{"formula": "tetragonal HfCuSi2", "sg": "P4/nmm, tetragonal", "case": "biaxially strained by +2.4% in the (001) plane", "xc": "MGGAC", "D(E) averaged from about 0.2 eV below to about 0.2 eV above EF [states/eV per atom]": 0.403}